wurtzite AlN with 16.7% Sc on the cation sublattice, the Sc atoms occupying only every other basal plane (stress-free, Al40Sc8N48 cell, single domain) was studied in GGA-PBEsol, where its e33 equals 1.90 C m⁻², its e31 equals -0.66 C m⁻², its e15 equals -0.32 C m⁻² and its effective thin-film piezoelectric coefficient e31,f equals -1.51 C m⁻².
nonpolar orthorhombic Pbcn HfO2 co-doped with 12.5% V on the cation sublattice and 6.25% N on the anion sublattice (stress-free, one quasi-random Hf28V4O60N4 cell) was studied in GGA-PBEsol (remark: not checked against measurements), where its ΔE relative to the polar Pca2_1 phase equals 23.4 meV per formula unit.
Within RPBE//r2SCAN+rVV10, the removal of one surface atom as AlBr3(g) on Br-substituted AlN(0001) (6.0 NH2 replaced per nm², top Al initially 75% NH2-capped and 25% NH3-capped) (1.00 nm² cell) (remark: not checked against measurements; a rebuilt layer, which a real surface needn't reach; an upper bound; the polar slab has an unscreened field) is found to have a ΔE_rem (minimum over sites found, any ligands supplied by the surface) of 1.25 eV.
The removal of one surface atom as H2O(g) on α-quartz SiO2(0001) with 9.7 geminal silanols per nm², after adsorbing 1.4 HF per nm² (1.44 nm² cell) was studied in HSE06//r2SCAN+rVV10 (remark: not checked against measurements; an upper bound), where its ΔE_rem (minimum over sites found, any ligands supplied by the surface) equals 0.53 eV.